Calculated properties

crystal; symmetry; case; method; remark; result
the reaction CO* → C* + O* on Si-terminated NiSi2(111) precovered with 15.6 Si per nm²; -; 1.15 nm² cell; r²SCAN+rVV10//rev-vdW-DF2; "the same calculation in rev-vdW-DF2 missed its lab check on clean surfaces' barriers; the surface itself rearranges; an adsorbed state may be short-lived; the barrier may be too high, as the path starts above the reactants' lowest state"; reverse barrier height, Eb,rev, from products at infinite separation on the surface 1.33 eV
reaction Ni(CH2CHCH2)(Cp)* → Ni(CH2CCH2)(Cp)* + H* on Ni-terminated δ-Ni2Si(100) (axes b < a < c) precovered with 7.6 H per nm²; -; periodic surface cell of 1.05 square nanometres; optB88-vdW//rev-vdW-DF2; "the same calculation in rev-vdW-DF2 missed its lab check on clean surfaces' barriers; the surface itself rearranges; the layer rearranges into a higher form than its reference, and a lower one may exist; only an estimate, as no saddle converged; it binds differently on the clean surface"; transition-state energy relative to that on the clean surface, both referenced to the gas phase 0.66 eV
reaction Mo(N(CH3)2)* → Mo(CH3NCH2)* + H* on Mo/Si-terminated tetragonal MoSi2(110); -; -; optB88-vdW//rev-vdW-DF2; "the same calculation in rev-vdW-DF2 missed its lab check; the barrier may be too low, as DFT didn't follow the whole path"; forward activation barrier from the adsorbed reactant 0.66 eV
AlN (aluminum nitride); -; Zn_Al–V_Al complex, charge -1, spin 3/2, about Cs symmetry, nucleus: N with 3 Al at 1.84 Å, 3.24 Å from the atom with the most spin; r²SCAN on HSE06 geometries; in a test radical the isotropic part was over 25% off the all-electron value; "isotropic hyperfine parameter A_iso of ¹⁴N 12.0 MHz; dipolar hyperfine coupling T of ¹⁴N (A∥ = A_iso + 2T) 5.69 MHz"
cyclo[C(CH₃)(SiH₂)CHCHCHCH]* on Si-terminated HfSi(210) (b < c < a setting); -; -; optB88-vdW//rev-vdW-DF2; the same calculation in rev-vdW-DF2 missed its lab check; formation energy E_f with respect to gaseous CH₄, SiH₄ and H₂ 5.04 eV
amorphous multicomponent oxide with In, Ga and Zn cations in a mole ratio of 1:4:1; -; "O atom (bonded to 1 In, 1 Ga and 1 Zn; 2.89 Å from the defect) at an O vacancy (charge 0; the missing O was bonded to 2 Ga and 1 Zn; nearest metals Zn at 1.3 Å, Ga at 1.5 Å, Ga at 2.9 Å, Ga at 3.2 Å and Ga at 3.3 Å)"; HSE06 on r²SCAN geometries; "such values missed their lab check; a learned potential made the glass"; nuclear quadrupole coupling constant C_Q of ¹⁷O 5.18 MHz
gas-phase dissociative ionization e⁻ + Ti(NMe2)3(SMe) → Ti(NMe2)3⁺ + SMe + 2 e⁻; -; -; ωB97M-V//ωB97X-D3(BJ); not checked against measurements; thermodynamic energy threshold E_thr at 0 K 8.99 eV
low-density amorphous InGaZnO₄ (4.75 g/cm³); -; O atom (of those within 4 Å) whose 1s level changes most at an O vacancy (charge 0); LAK with a full core hole on r²SCAN geometries; "such values missed their lab check; a learned potential made the glass; some sites aren't minima in HSE06; some sites include a lasting rearrangement of the glass"; "O K-edge XAS centroid shift std. dev. (1σ, 32 sites) 0.19 eV; average shift in the center of gravity of the O K-edge absorption relative to the same atom without the defect (5 sites with 2 In and 1 Ga nearest neighbors) 0.11 eV; average shift in the center of gravity of the O K-edge absorption relative to the same atom without the defect (5 sites with 2 In and 1 Zn nearest neighbors) 0.08 eV; centroid shift of the O K-edge X-ray absorption, same atom with versus without the defect, mean over 6 sites bonded to 1 In, 1 Ga and 1 Zn -0.04 eV"
h-boron nitride; P6₃/mmc; C_N–C_N complex, q = -1, S = 1/2, near-C_2v symmetry, at the experimental lattice constants; r²SCAN on HSE06 geometries; -; "sum of B atomic spin populations 0.15 electrons; sum of C atomic spin populations 0.67 electrons; sum of N atomic spin populations 0.18 electrons"
clean GaP(001)-2×4 with mixed dimers; -; "reaction CBr4(g) → CBr3* + Br* (dissociative adsorption; CBr3 goes to the P atom and Br to the Ga atom) at the two atoms of one dimer (bare Ga and bare P), 2.36 nm² cell"; RPBE//r²SCAN+rVV10; not checked against measurements; "reactant adsorption energy (negative if bound) -0.02 eV; product energy referenced to the separated reactants -1.57 eV"
adsorbate-free Ta(110) surface; -; ordered monolayer of the amine C10H6F17N (R-NH2 → RNH2*, R = 1H,1H,2H,2H-perfluorodecyl); r²SCAN+rVV10 on rev-vdW-DF2 geometries; this kind of calculation missed its lab check; surface density that minimises the energy per adsorbed molecule (2.61, 3.26 and 3.72 compared) 2.61 molecules/nm²
single Zr_ad on clean W₂N(001) (β-Mo₂N type, tetragonal); -; -; rev-vdW-DF2; the surface is metastable, as it has a lower form; "minimum adatom–N distance at the TS of the lowest-barrier hop 2.54 Å; Δz from the clean surface's topmost atom, at the saddle point of the hop with the lowest activation energy 1.75 Å; Bader charge at the saddle point of the lowest-barrier hop 0.81 e; adatom spin moment magnitude (Hirshfeld) at the lowest-barrier hopping saddle point 0.00 Bohr magnetons"
added chlorine atom in amorphous W₂C; -; in one cell, at the highest saddle of the easiest endless path, with nearby atoms W 2.38, W 2.39, W 2.41, W 2.43, C 2.55, C 2.55, C 2.60, W 2.82 Å away; r²SCAN; a learned potential made the glass; "Bader atomic charge q(Cl) -0.70 e; approximate partial molar volume of chlorine (per atom) 22.6 Å^3; largest shift in a host atom's position (one tungsten atom) 1.12 Å"
rearranged form of bare β-Ga2O3(010), then modified (O replaced by 2 F: 0.7 per nm²); -; recoil ejection of GaF from the surface, one trajectory at a recoil energy of 16.23 eV, collective outward-normal kick to GaF including bridging ligands, 3 Ga-O and 1 F-Ga surface bonds, Ga 0.53 Å below the highest atom, 1.37 nm² cell, 0 K; r²SCAN molecular dynamics; -; "net spin moment inside the atomic spheres of the GaF at 87.95 fs 0.22 Bohr magnetons; net spin moment inside the atomic spheres of the GaF at 106.66 fs 0.10 Bohr magnetons; net spin moment inside the atomic spheres of the GaF at 123.94 fs 0.03 Bohr magnetons"
near-interface W_Hf in an a-HfO₂/a-SiO₂ stack; -; a-HfO₂ side, 0.3 Å from interface 2, site with 7 O nearest neighbors; HSE06; "one site in one model; this method missed its lab check"; isotropic W-183 hyperfine coupling constant of the atom with the largest spin density, charge state +1 -147.9 MHz
V_O+NH near the interface of amorphous Al₂O₃ on amorphous SiO₂; -; 0.6 angstroms inside the Al₂O₃ (amorphous) from interface 1; HSE06; "one site in one model; the glass itself may hold the carrier; this method missed its lab check"; defect level (+2/+1) above EV of a-Al₂O₃ 0.22 eV
cleavage of the Zr–O bond of the zirconium silicate cluster model ZrF₃-OSi(OH)₃ by HF₂⁻ in water; -; explicit solvation by 3 further H2O, 1 mol dm⁻³ etchant, mechanism in which the metal first coordinates the new ligand; ωB97M-V/C-PCM//B3LYP-D4; "this method missed its lab check; includes the metal's uptake of water; the metal may hold too few waters; forms with a further bridge, which can be much lower, were left out"; "ΔG(isolated reactants → Zr–O cleavage TS4) at 25 °C -133.3 kJ mol⁻¹; relative free energy of the product complex (PC) at 25 °C, with the sum of the isolated reactants set to zero -168.9 kJ mol⁻¹"
SiBCN (amorphous, 8 at% H, model formula Si₂₈B₂₄N₅₄C₈H₁₀); -; one NO molecule, most stable site in a single supercell, center 2.62 Å from the nearest unperturbed host atom, shortest guest–host distance d(O–H) = 2.24 Å; rev-vdW-DF2 on r²SCAN+rVV10 geometries; "not checked against measurements; the glass is a bond-switching model; the search can miss sites where the gas takes an electron or reacts; for the intact gas, which may also react with the glass; a structure isn't fully relaxed; another electronic state may be lower"; solution energy E_sol (gas-phase reference, negative = bound) -0.44 eV
gaseous BaO; -; name: barium monoxide; binary-encounter-Bethe (BEB) theory on Hartree-Fock orbitals with an ωB97M-V threshold; "not checked against measurements; too low, as an outer core shell is left out"; total ionisation cross section σ_ion for 8 eV electrons 0.762 Å²
In on Si's site with added H near the interface of pseudomorphic Si0.75Ge0.25 on Si(001); -; Si side of interface 1, d = 3.4 Å; HISS; "one site in one model; shallow levels aren't counted"; charge state with the lowest formation energy at every Fermi level in the Si₀.₇₅Ge₀.₂₅ gap 0.00 e
Si–O bond cleavage in Si(OSiH₃)F₂-OSiH₃ (a cluster model of SiO₂) by F⁻ in aqueous solution; -; explicit solvation by 4 further H2O, 1 mol dm⁻³ etchant, by an associative mechanism; ωB97M-V/SMD//B3LYP-D4; this method missed its lab check; "Gibbs free energy change for forming the third intermediate (adduct) from the isolated reactants at 25 °C 22.3 kJ mol⁻¹; relative free energy of the product complex (PC) at 25 °C, with the sum of the isolated reactants set to zero -3.5 kJ mol⁻¹"
a-GaZnO (Ga:Zn = 1:5); -; "O atom (bonded to 1 Ga and 3 Zn; 3.64 Å from the defect) at interstitial H (charge +1; as a hydroxyl; nearest metals Ga at 2.5 Å, Zn at 2.6 Å, Zn at 2.9 Å, Zn at 2.9 Å and Zn at 3.0 Å)"; HSE06 on r²SCAN geometries; "such values missed their lab check; a learned potential made the glass"; nuclear quadrupole coupling constant C_Q of ¹⁷O 5.46 MHz
attack of OH⁻ on SiF₃-OGa(OH)₂(H₂O) (a cluster representing gallium silicate) that breaks the Si–O bond in water; -; explicit solvation by 3 further H2O, 1 mol dm⁻³ etchant, by an associative mechanism; ωB97M-V/SMD//B3LYP-D4; "this method missed its lab check; includes the metal's uptake of water; the metal may hold too few waters; forms with a further bridge, which can be much lower, were left out"; "Eel(reactant complex) − Eel(separated reactants) -144.1 kJ mol⁻¹; electronic energy of TS1 (Si–O bond formation) relative to the isolated reactants -138.1 kJ mol⁻¹; first-intermediate (adduct) electronic energy relative to the free reactants -147.1 kJ mol⁻¹; electronic energy of the hydrogen-transfer transition state (TS2) referenced to the infinitely separated reactants -133.2 kJ mol⁻¹; ΔEel(separated reactants → adduct IM2) -167.4 kJ mol⁻¹; TS3 electronic energy (H transfer, vs. free reactants) -144.5 kJ mol⁻¹"
amorphous In-Ga-Zn oxide (In:Ga:Zn = 5:1:6); -; "In atom (with a share of the trapped electrons; neighbours O at 2.08, 2.11 and 2.18 Å; nearest metal In at 2.96 Å; 1.5 Å from the defect) at an O vacancy (charge 0; the missing O was bonded to 3 In; nearest metals In at 1.5 Å, In at 2.2 Å, In at 2.6 Å, In at 3.5 Å and Zn at 3.5 Å)"; r²SCAN; "a learned potential made the glass; includes a lasting rearrangement of the glass"; defect-induced increase in the s-electron population of the atom's sphere 0.14
monoclinic zirconia; P2₁/c; Si_Zr–Si_Zr complex, charge -1, spin 1/2, about C1 symmetry, nucleus: Zr with 7 O at 2.07 to 2.26 Å, 3.37 Å from the atom with the most spin; DD-PBE0 on HSE06 geometries; "hardly checked against measurements for such a metal; this charge is never the stable one; much of the isotropic part may be the PAW potential's error; the isotropic part is numerically unsure by about 3 MHz; the orbital term is left out, and may be large; the isotropic part lacks core polarization"; isotropic component of the ⁹¹Zr hyperfine tensor 19.3 MHz
amorphous multicomponent oxide with In, Ga and Zn cations in a mole ratio of 4:1:1; -; "In atom (bonded to 5 O; 3.48 Å from the defect) at an O vacancy (charge +2; the missing O was bonded to 2 In and 1 Ga; nearest metals Ga at 2.2 Å, In at 2.3 Å, In at 2.4 Å, Zn at 3.0 Å and In at 3.0 Å)"; LAK on r²SCAN geometries; "such values missed their lab check, which had only other elements; a learned potential made the glass; includes a lasting rearrangement of the glass; the sign means little, as η is near 1"; ¹¹⁵In quadrupole coupling C_Q (eQV_zz/h) -150 MHz
second intermediate in the aqueous cleavage of the Si-C bond of SiF3-CH2NH2 (a cluster model of a low-k film, as made or after a plasma) by HF; -; "3 further explicit waters, etchant at 1 mol/L, associative path; at this point: adduct"; ωB97M-V/SMD//B3LYP-D4; -; "bond order (Wiberg) of the Si–C linkage to the departing fragment 0.66; partial charge on the central Si from IAO population analysis 1.91 e; IAO charge on the leaving C -0.58 e; Wiberg index of the Si–O bond just formed 0.32"
IrSi (iridium monosilicide); Pnma; Br trapped at a vacancy of Si, Br coordinated by 6 Ir and 4 Si, vacancy formation energy included, Br from HBr releasing H₂, removed Si referenced to elemental Si; r²SCAN; not checked against measurements; "solution energy E_sol excluding zero-point energy 4.58 eV; heat of solution with zero-point correction 4.59 eV"
Cu3Pd; Pm-3m; cleavage on the (111) plane, L12 structure, cut between atomic planes 2.12 Å apart, with Cu and Pd outermost on both sides; RPBE on rescaled r²SCAN geometries; not checked against measurements; "relaxed cleavage energy (sum over both faces, 1×1 cell) 2.15 J/m^2; rigid W_sep (both faces together, unrelaxed) 2.17 J/m^2; rigid-block cohesive strength estimated at the separation of maximum traction in r2SCAN 17.5 GPa"
bare TiN(100); -; one impact of a neutral 25 eV Xe atom, incident along the normal, on a line that passes 1.08 Å from N at the top and 1.12 Å from Ti 0.2 Å below the top, slab at 0 K; r²SCAN molecular dynamics; one trajectory, not a mean; "Xe projectile depth at deepest penetration (from the topmost host atom, positive downward) -0.49 Å; closest approach d_min of the incident particle to any N atom 2.16 Å; closest approach d_min of the incident particle to any Ti atom 2.04 Å; maximum recoil energy of any Ti target atom 5.03 eV; maximum recoil energy of any N target atom 2.44 eV"
amorphous SiO₂ bearing 1.4 free OH groups per nm²; -; reaction Si* + CF3COOH(g) → Si(CF3COO)* + H* (on O) at a top Si atom (originally bonded to 4 O), in-plane supercell area: 1.45 nm2; rev-vdW-DF2//r²SCAN+rVV10; "not checked against measurements; a state may be metastable; one patch of a glass that a learned potential made; the site is in a strained three-membered ring; the surface is metastable, as it has a lower form"; ΔE_rxn for the ligand-uptake step -1.55 eV
HfZrO₄ (HZO); Pc; La_Zr–V_O complex, polar orthorhombic polymorph, (001) planes occupied alternately by hafnium and zirconium, defect of net charge -3 at the oxygen position 2.04 to 2.16 Å from 2 Zr and 2.13 Å from 1 Hf; r²SCAN; such values missed their lab check, which had only other elements; "defect-induced change in the 3d binding energy of one zirconium atom 2.7 Å from the center of the defect (initial-state model, relative to the perfect crystal) -1.51 eV; defect-induced change in the 3d binding energy of one zirconium atom 4.0 Å from the center of the defect (initial-state model, relative to the perfect crystal) -0.75 eV"